Computed values

compound, space group, case, theory, remark, result
MgSn3Zn4O8, Pm, "N substituting for O (site 8 of 8), 1 in 16", B3PW91, doubtful, computed width of the largest electronic gap close to E_F 1.628 eV
RhCu₅, -, "(010) surface slab, slab thickness of about 7 Å", PBEsol, -, density of states N(E) averaged over approximately E_F ± 0.2 eV 0.573 states/eV per atom
ordered LiIn₀.₅Ga₀.₅S₂, "I-4, No. 82", -, r2SCAN, -, formation enthalpy -1.18 eV/atom
Cd₂P₃I (010), "C2/c, No. 15", film 4.6 angstroms in thickness, r2SCAN, -, surface energy σ 0.72 J m-2
CdHg₂Se₃ (010), "Cc, No. 9", film 19.5 angstroms in thickness, r2SCAN+SOC, doubtful: it includes the strain energy of another functional's geometry, surface energy σ 0.27 J m-2
Ca₂TaPt₃Si₄, "P-4m2, No. 115", "neutral V_Si defect (site 1 of 3), 40-atom supercell, referenced to the pure elements", r2SCAN+rVV10+SOC, -, ΔE_f 1.41 eV
SrRh6Sb3As, P-6m2, "Ru substituting for Rh (11-fold site), 1 in 18", HISS, -, density of states N(E) averaged over approximately E_F ± 0.4 eV 0.319 states/eV per atom
Ga3PAsSb, Cmc21, -, SevenNet-0 (machine-learned potential), -, atomic volume 24.5 Å3/atom
In3Ga3Se4Te2, Cm, "sheet, 1 layer", LDA, doubtful, IP 5.54 eV
Sc5CN4, I4/m, "(100) surface, 10.7 Å film", HISS, doubtful: it includes the strain energy of another functional's geometry, surface energy σ 1.98 J m-2
In₃Al₃PAs₅, "Pm, No. 6", -, r2SCANh, -, computed width of the largest electronic gap close to E_F 1.661 eV; computed ε(lowest unoccupied) − ε(highest occupied) 1.661 eV
BaBiSb, "C2/c, No. 15", -, PBEsol, -, atomic volume 33.4 Å3/atom
RuSbAs, P21/c, "(010) surface, 12.8 Å film", HSE06, doubtful: it includes the strain energy of another functional's geometry, surface energy σ 1.34 J m-2
HfCoP, "Pnma, No. 62", -, r2SCAN+rVV10, -, computed ε(lowest unoccupied) − ε(highest occupied) 0.000 eV
SrPtAs, -, "(11-20) surface slab, thickness: approx. 11 Å, indexing: ordered cell, substitution: Ba for outermost Sr", HSE06, -, density of states N(E) averaged over approximately E_F ± 0.2 eV 0.296 states/eV per atom
RaSrCdSb₂, "Cmc2₁, No. 36", -, PBEsol, -, bulk modulus B 34 GPa